First-principles data

RPBE + dilute-defect thermodynamics run on tungsten disilicide (WSi2) (space group I4/mmm), 0.2 at.% excess W (remark: the same calculation in r2SCAN missed its lab check on diffusion in compounds; may not be converged with the cell's size) finished: effective activation energy at 300 °C of diffusion by the Si vacancy, formation plus migration (along c) = 1.64 eV, effective activation energy at 300 °C of diffusion by the W vacancy, formation plus migration (along c) = 11.19 eV, effective activation energy at 300 °C of diffusion by the Si interstitial, formation plus migration (along c) = 8.93 eV